Computed values

[LDA] Be13AsTe12 (space group P1), two solute atoms near each other (remark: doubtful: it includes the strain energy of another functional's geometry): defect–defect interaction energy (negative if attractive) = 0.024 eV
[BEEF-vdW] niobium gallium carbide MAX phase, point defect Zr_Nb, substitution level 1/16 (remark: doubtful: it includes the strain energy of another functional's geometry): ΔE_sub = -0.40 eV
[AM05] Cu7In6 (space group R-3m) (remark: doubtful: it includes the strain energy of another functional's geometry): formation energy = 0.04 eV atom⁻¹
[PBEsol] RuCr2V3 (space group P4/mmm) (remark: without LO-TO splitting): maximum zone-center phonon frequency (no LO-TO splitting) = 349 cm-1
[LDA] Al6PAs5 (space group C222), point defect V_As⁰ (site 3 of 3), 48 atoms/cell: computed maximum gap around the Fermi energy = 0.774 eV, computed HOMO-LUMO gap = 0.000 eV
[evGW0@PBEsol] Bi3SbO2S4 (space group Cm): computed energy band gap = 1.88 eV
[HSE06] Pt2Ir3La (space group P6/mmm), point defect Au_Pt, substitution level 1/12: D(E) averaged from about 0.4 eV below to about 0.4 eV above E_F = 0.549 states/eV per atom
[r2SCAN+SOC] Cr3Hf (space group C2/m): D(E) averaged from about 0.4 eV below to about 0.4 eV above E_F = 0.734 states/eV per atom